First-principles data

When the (100) surface of C4MoTi3 [Pm-3m, no. 221] is calculated with r²SCAN, the surface energy is 1.5 J/m^2.